Computed values

amorphous InGaZnO4 of low density (5.24 g/cm³), Zn atom (bonded to 4 O; 2.16 Å from the defect) at an O vacancy with one H 4.2 Å away (charge -1; as H on metal; the missing O was bonded to 2 In and 1 Zn; the metals nearest to the vacant site are In at 1.6 Å, In at 1.8 Å, Zn at 2.2 Å, Zn at 2.6 Å and In at 3.4 Å) by DFT (r2SCAN) (remark: such values missed their lab check; a learned potential made the glass; metals trap two of the electrons, and in HSE06 such forms are almost never as stable as charge +1; the sign means little, as η is near 1) -> nuclear quadrupole coupling constant C_Q of ⁶⁷Zn -19.6 MHz, quadrupolar asymmetry parameter ηQ 0.97
β-Si3N4(0001) with 6.0 NH2 and 6.0 NH per nm², intact adsorbed HfCp2Cl2, coverage 0.67 per nm² by r2SCAN on r2SCAN+rVV10 geometries -> adsorbate-induced vacuum level shift relative to the adsorbate-free surface 0.58 eV
iridium dioxide (IrO₂) (P4₂/mnm, No. 136), interstitial chlorine, minimum-energy configuration, Cl uptake from Cl₂ gas by r2SCAN+rVV10 on rescaled r2SCAN geometries (remark: not checked against measurements) -> solution energy E_sol excluding zero-point energy 5.99 eV, ZPE-corrected solution energy (ZPE from r2SCAN) 6.04 eV
(001)-oriented polar orthorhombic Hf₀.₅Zr₀.₅O₂ (space group Pca2_1) between short-circuited tantalum-terminated TaN(111) electrodes, 8 cation planes thick, ordered alloy, rock-salt TaN strained to fit the film, abrupt single-domain model, polarization counted from cubic fluorite, with 1/2 F added for each outermost cation at its top interface, at the bottom electrode by RPBE on r2SCAN+rVV10 geometries (remark: the same calculation in r2SCAN+rVV10 missed its lab check; an electrode reconstructed; includes any change in the interface's bonding) -> Φn(P away from electrode) − Φn(P toward electrode) -0.74 eV
(101) face of alpha-cristobalite SiO₂ carrying 4.9 hydroxyls per square nanometre as single silanols, Sb atom (in C5H14OSbSeSi; bonded to O and Se, and to O of the surface) of the adsorbed product of the step O-Sb(OEt)2* + Se(SiMe3)2 → O-Sb(OEt)(Se(SiMe3))* + SiMe3(OEt) (earlier: Sb(OEt)3 binds at O-H and loses OEt as EtOH), θ = 0.61 nm⁻² by r2SCAN on r2SCAN+rVV10 geometries (remark: the product may have lower forms) -> ground-state q_Bader(Sb) 1.63 e
gas-phase oxidative addition TaHCp2 + GeH4 → TaH2(GeH3)Cp2 by collision theory for hard spheres 5 Å across (remark: not checked against measurements; no saddle was found, and the real rate may be far lower; needs a change of spin, so may be far slower; may be far slower at low pressure) -> upper limit of log10 of the reaction rate constant in cm³ per molecule per second (S = 0 pathway, 100 °C, P → ∞) -9.6, upper limit of log10 of the reaction rate constant in cm³ per molecule per second (S = 0 pathway, 200 °C, P → ∞) -9.5, upper limit of log10 of the reaction rate constant in cm³ per molecule per second (S = 0 pathway, 300 °C, P → ∞) -9.5, upper limit of log10 of the reaction rate constant in cm³ per molecule per second (S = 0 pathway, 400 °C, P → ∞) -9.4
clean Mo(110), gain peak (mostly the umbrella of CH3 bonded to Al) in the infrared difference spectrum (after less before, reacting groups only, field normal to the surface, 20 cm-1 line width) of the step AlHMe2 → AlMe2* + H*, A_cell = 1.1 nm² by r2SCAN+rVV10 (remark: such values missed their lab check in r2SCAN+rVV10; the product may have lower forms) -> harmonic vibrational wavenumber ν̃ 1187 cm-1
amorphous Si2N2O with 1.7 NH2, 3.4 OH and 3.4 NH per nm², F atom (bonded to W; one of 6 alike) of intact adsorbed WF6, coverage 0.85 per nm² by r2SCAN on r2SCAN+rVV10 geometries (remark: one small patch, and a learned potential made the glass; the surface is metastable, as it has a lower form; a bond of the surface opens) -> ground-state q_Bader(F) -0.59 e, initial-state F 1s CLS range over like atoms (max − min) 0.65 eV
reaction Ru(EtCp)2* → Ru(cyclo[C(CHCH3)CHCHCHCH])(EtCp)* + H* on Al-terminated RuAl(100) precovered with 22.3 Ru per nm², lateral cell area: 1.61 nm² by r2SCAN+rVV10//rev-vdW-DF2 (remark: the same calculation in rev-vdW-DF2 missed its lab check on clean surfaces' barriers; may include the slab's own magnetism; the search may have missed a lower arrangement of the layer) -> saddle-point energy with respect to the gaseous reactant -5.19 eV
rutile TiO2 (P42/mnm), Pd on Ti's site, charge -1, spin 1/2, about D2h symmetry, nucleus: O with 2 Ti at 1.86 to 1.87 Å and 1 Pd at 2.11 Å, 2.11 Å from the atom with the most spin, mean of 2 alike by hybrid DFT (HSE06) -> PAW-sphere p spin population of the atom 0.052 electrons
orthorhombic antimony sulfide, interstitial cobalt, atoms exchanged with reservoirs of the pure elements by hybrid DFT (HSE06) (remark: a lower state may be missing; a hybrid suits this metal reservoir poorly; not checked against measurements) -> defect formation energy E^f for a mid-gap Fermi level -0.49 eV, stable charge state q at midgap EF 2 e, charge-state +2 formation energy (EF at the VB maximum) -2.33 eV, charge-state 0 formation energy (EF at the VB maximum) -0.03 eV
gaseous YH(tBu)2⁺, doublet, rearranged, cation of: bis(tert-butyl)hydridoyttrium by ωB97X-D3(BJ) -> shortest Y–H interatomic distance 1.954 Å, shortest Y–C interatomic distance 2.225 Å
gaseous NiBr(NH2), name: amidobromonickel by G0W0@ωB97X-D3(BJ)//ωB97X-D3(BJ) (remark: not checked against measurements) -> binding energy of the occupied level numbered 13 from the HOMO, degenerate sets counted once 13.5 eV, binding energy of the occupied level numbered 14 from the HOMO, degenerate sets counted once 14.0 eV, binding energy of the occupied level numbered 15 from the HOMO, degenerate sets counted once 14.8 eV, binding energy of the occupied level numbered 16 from the HOMO, degenerate sets counted once 15.8 eV, binding energy of the occupied level numbered 17 from the HOMO, degenerate sets counted once 16.9 eV, binding energy of the occupied level numbered 18 from the HOMO, degenerate sets counted once 17.1 eV
nonpolar orthorhombic Pbcn ZrO₂ co-doped with 6.25% Sc on the cation sublattice and 3.12% Cl on the anion sublattice, zero pressure, one Zr₃₀Sc₂O₆₂Cl₂ SQS by r2SCAN+rVV10 -> volume per cation site 37.15 Å^3
tantalum mononitride (TaN) (P6̄2m, No. 189), Pdᵢ diffusion by RPBE on r2SCAN geometries (remark: not checked against measurements; may not be converged with the cell's size) -> highest saddle-point energy along the Pd diffusion path relative to bulk Pd 10.34 eV
beta-gallium(III) oxide (C2/m, No. 12), magnesium incorporated on the gallium sublattice paired with tin incorporated on the gallium sublattice, charge +1, spin 1/2, on the Ga site with 6 O at a mean 2.00 Å and the Ga site with 6 O at a mean 2.00 Å, about C1 symmetry, nucleus: O with 2 Ga at 1.92 to 2.09 Å and 1 Mg at 2.12 Å, with the most spin by hybrid DFT (HSE06) -> PAW-sphere p spin population of the atom 0.694 electrons
polar orthorhombic (Pca21) ZrO2 with Ge on 3.12% of the cation sites and Ti on 3.12% of the cation sites, stress-free, one quasi-random Zr30GeTiO64 cell, uniform polarization reversal through the tetragonal structure by DFT-LDA (remark: the same calculation in r2SCAN+rVV10 missed its lab check; real films switch at far lower fields) -> intrinsic coercive field for forward switching, from the steepest slope of the energy path 10.5 MV/cm, intrinsic coercive field from max. dE/dP along the path, backward switching 9.1 MV/cm
Cu₂Al₃ (P3̄m1, No. 164), interstitial oxygen, forcing a single Cu atom off its regular site by DFT (r2SCAN) (remark: another form has nearly the same energy) -> relaxation volume V_rel calculated with a supercell of 180 lattice sites 1.5 Å^3, minimum interatomic distance between the defect atom and Al 1.89 Å, Bader charge of the O defect atom -1.90 e
In-Ga-Zn oxide (amorphous, 4:1:1 metal atomic ratio), In atom (with a share of the trapped electrons; neighbours O at 2.12, 2.19, 2.24 and 2.30 Å; nearest metal Zn at 2.99 Å; 5.56 Å from the defect) at interstitial H (charge -1; as a hydroxyl; nearest metals In at 2.4 Å, Ga at 2.5 Å, In at 2.5 Å, In at 2.6 Å and Zn at 2.7 Å) by HSE06 ΔSCF on r2SCAN geometries (remark: not checked against measurements; a learned potential made the glass; it may ionize in a larger cell; metals trap two of the electrons, and in HSE06 such forms are almost never as stable as charge +1; includes a lasting rearrangement of the glass; without the cell's charged background, about 0.2 eV higher per unit of positive charge) -> In 3d core-level shift (CLS) from the mean In binding energy in the pristine film -0.85 eV
individual Na atom on the (110) surface of Ta by r2SCAN+rVV10 -> shortest distance to an Ta atom at the most stable adsorption site 3.33 Å, adatom height at the lowest-energy site, relative to the outermost atom of the clean surface 2.89 Å, net atomic charge from Bader analysis at the most stable site 0.81 e, adatom spin moment magnitude (Hirshfeld) at the preferred adsorption site 0.00 μB
H₂* → 2 H* on Al/Ir-terminated IrAl(110) at 4.9 I nm⁻² precoverage, lateral cell area: 1.02 nm² by RPBE//rev-vdW-DF2 (remark: the clean surface's value is doubtful; it binds differently on the clean surface) -> transition-state energy relative to that on the clean surface, both referenced to the gas phase 1.12 eV
reaction 11/3 Ni2Al3(s) + Ni(tmeda)Cl2(g) → 25/3 NiAl(s) + 2 AlN(s) + 2 C(s) + 1/3 [AlCl3]2(g) + 4 CH4(g), tmeda: tetramethylethylenediamine by r2SCAN+rVV10//rev-vdW-DF2 (remark: this method missed its lab check, putting depositions too far uphill) -> ΔEel for the reaction -9.63 eV, ΔG_rxn (200 °C, each gas at 1 bar) -12.44 eV, ΔG_rxn (300 °C, each gas at 1 bar) -12.93 eV, ΔG_rxn (400 °C, each gas at 1 bar) -13.41 eV
self-trapped holes (a peroxide at charge +2) in amorphous Ga-Zn oxide (Ga:Zn = 1:5), within a few angstroms of a valence-band-edge oxygen atom, originally with zinc neighbors at 1.90, 1.98, 1.98 and 2.01 Å by HISS (remark: a learned potential made the glass; not checked against measurements, and a related check on crystals missed; one site in one model) -> (2+/0) CTL below the CBM 2.22 eV, (2+/0) CTL above the VBM 1.20 eV
Si2CN4 (Aea2), Co on C's site by r2SCAN with HSE06 band edges (remark: the carriers may be the host's own; a charge may not be stable; this method missed its lab check) -> minimum stable charge state -3 e